Simulation summary

We ran PBE+D3(BJ) on neutral P$_{In}$ (next to 4 As) in ordered In$_{0.75}$Ga$_{0.25}$P$_{0.25}$As$_{0.75}$ (Pmm2) (32-atom supercell, elemental reference states) (remark: doubtful: it includes the strain energy of another functional's geometry) and found that its formation energy is 1.93 eV.